LDA+U run on LiMn3O6 (C2/m) finished: magnetic moment = 1.00 μ_B/atom
DFT (PBEsol) run on Mg4La4Al3CdIn4 (P-43m) finished: density of electronic states g(E) within roughly 0.4 eV on either side of the Fermi level = 0.507 states/eV per atom
PBEsol+DMFT run on WIr2Co (I4/mmm) finished: max. long-lived d moment (PM state) = 0.648 μ_B, largest unscreened (instantaneous) d-shell local moment = 1.570 μ_B, m*/m_band = 1.602
SevenNet-0 (machine-learned potential) run on InCu₂AgNi₂ (No. 156) finished: ΔH_f = 0.06 eV per atom
HSE03 run on Zr2MnIr2NiAl2 (P-4m2) finished: volume per atom = 14.9 A^3/atom
mBEEF run on HgGeSe (P3m1) finished: density of electronic states g(E) within roughly 0.2 eV on either side of the Fermi level = 0.127 states/eV per atom
PET-OMat-S (machine-learned potential) run on Ni2CoCuIn8 (P422) finished: lowest optical phonon frequency at Γ (imaginary shown as negative) = 37.54 cm⁻¹
DFT (PBEsol) run on Co2NiCu (P21/m), +3% uniaxial strain along [100], other dimensions held finished: density of electronic states g(E) within roughly 0.2 eV on either side of the Fermi level = 1.087 states/eV per atom, spin polarization around the Fermi energy = -68.86 %, highest spin moment of any atom = 1.695 μ_B, strain-induced change in total energy = 10.46 meV atom⁻¹, axial stress under uniaxial loading (tensile positive) = 9.880 GPa
MACE-MPA-0 (machine-learned potential) run on Ti₅Sb (No. 65) (remark: doubtful: it relaxed to a cell whose proportions differ from the given one's by over 8%) finished: ΔH_f = -0.23 eV per atom
mTASK run on Mg2B3 (C2/m) finished: density of electronic states g(E) within roughly 0.2 eV on either side of the Fermi level = 0.338 states/eV per atom
DFT (LDA) run on NbZrP₂ (No. 187), at 5 GPa finished: density of electronic states g(E) within roughly 0.2 eV on either side of the Fermi level = 0.607 states/eV per atom, mean carrier speed at the Fermi energy = 3.695 10⁵ m/s
DFT (r2SCAN) run on LaGeBi2 (P4/mmm) (remark: doubtful) finished: density of electronic states g(E) within roughly 0.2 eV on either side of the Fermi level = 0.617 states/eV per atom, mean carrier speed at the Fermi energy = 7.024 10⁵ m/s